Simulation summary

r2SCAN+rVV10 gives orthorhombic antipolar ZrO2 (space group No. 61, Pbca) containing titanium on 12.5% of its cation sites (clamped to the polar phase's (001) plane at 0% biaxial strain, in its own lowest orientation, one quasi-random Zr28Ti4O64 cell) an average AIM (Bader) charge of Ti of 2.36 e, an average AIM (Bader) charge of Zr of 2.69 e and an average AIM (Bader) charge of O of -1.32 e.